Simulation summary

We ran PBEsol+D3 on chalcopyrite MgSiP2 (I-42d) and found that its mean electron effective mass is 0.33 electron masses.
When BaNiSe2O8 (R-3) is calculated with PBEsol (remark: doubtful), the mean electron effective mass is 3.92 electron masses.